Simulation summary

one-shot HSE06 on r²SCAN+rVV10 orbitals and geometries run on a free-standing (100) film of 6 cation layers cut from polar orthorhombic (Pca21) Hf0.5Zr0.5O2, polar axis c, Hf and Zr in alternate planes, 1×2 cell, bare, doped with 2 Sc for Hf and 1 O vacancy per 51 Å² cell, dopants in the middle layers (remark: not checked against measurements; the doped film is only metastable; includes a rearrangement of a face) finished: energy of solution of Sc from cubic bixbyite Sc2O3, releasing monoclinic HfO2 = 0.574 eV per Sc
r²SCAN+rVV10 run on unsupported 6-cation-layer slab model of the rutile (P42/mnm) TiO2 (110) surface, 2×1 cell, bare, doped with 2 Sc for Ti and 1 O vacancy per 38 Å² cell, dopants in the middle layers (remark: not checked against measurements) finished: solution energy (taking up bixbyite Sc2O3 and giving off rutile TiO2) = 1.186 eV per Sc, absolute change on doping in the vacuum-level difference between the two faces = 0.10 eV